Simulation summary

B1 N1 [F4̄3m], N PKA, E_PKA = 32.6 eV, single run, coordination 4 B, 184-atom box, 0 K, recoil angle ≈3° to [111] and 68° to a PKA-to-neighbor bond vector, impact parameter b = 0.2 Å for B 4.7 Å ahead | r2SCAN molecular dynamics | potential energy increase ΔU with respect to the ideal lattice after 2.66 fs 4.07 eV | potential energy increase ΔU with respect to the ideal lattice after 3.74 fs 7.10 eV | potential energy increase ΔU with respect to the ideal lattice after 5.44 fs 12.72 eV | potential energy increase ΔU with respect to the ideal lattice after 8.01 fs 20.79 eV | potential energy increase ΔU with respect to the ideal lattice after 12.44 fs 24.32 eV | potential energy increase ΔU with respect to the ideal lattice after 18.43 fs 23.21 eV